{"compound": "MnCoAl", "space_group": "I4mm, tetragonal", "method": "r2SCAN meta-GGA", "magnetic moment [μ_B/atom]": 1.67}
{"compound": "Im-3m Cr(100) on top of Pm-3m YMg(100)", "method": "r2SCAN+rVV10", "interfacial work of separation [J m-2]": 2.26, "closest atomic contact across the interface [Å]": 2.72, "Φ(Cr) − Φ(YMg) [eV]": 0.807}
{"compound": "Pnma Ir3Si4(100) on top of P-6m2 WC(10-10), lattice match 2", "method": "r2SCAN+rVV10", "interfacial work of separation [J m-2]": 3.38, "closest atomic contact across the interface [Å]": 1.84, "Φ(Ir3Si4) − Φ(WC) [eV]": -0.674}
{"compound": "Sr–ZnTe(110) interface", "method": "r2SCAN meta-GGA", "interfacial energy σ [J m-2]": -3.81}
{"compound": "a-Al2O3 covered by Ti3Al", "method": "r2SCAN meta-GGA", "remark": "a learned potential made the glass; this method failed a lab check: effective work function on HfO₂", "metal gate effective work function [eV]": 3.77}
{"compound": "I4_1/a ZrGeO4(001) on an I-42m Zr3GeO8(001) substrate", "method": "r2SCAN+rVV10 with HSE06 band edges", "Ev(ZrGeO4) - Ev(Zr3GeO8) [eV]": -0.0953, "Ec(ZrGeO4) - Ec(Zr3GeO8) [eV]": 0.0116}
{"compound": "Sc8ZrN6", "space_group": "C2/m, monoclinic", "method": "r2SCAN meta-GGA", "remark": "the crystal is unstable", "energy released on reaction with solid Cu [eV per Cu atom]": 3.01}
{"compound": "Fm-3m PbSe(100) on top of P-43m Cu3TaTe4(100)", "method": "r2SCAN+rVV10", "interfacial work of separation [J m-2]": 0.692, "closest atomic contact across the interface [Å]": 2.57, "interface dipole (ID) [eV]": 0.186}